1. TiGaO$_{3}$ in R3c: HSE06 hybrid DFT maximum atom-resolved spin moment 0.705 μ_B
2. IrRu$_{2}$Fe$_{6}$Ni$_{3}$ in Cmmm: DFT (PBEsol) maximum atom-resolved spin moment 2.282 μ_B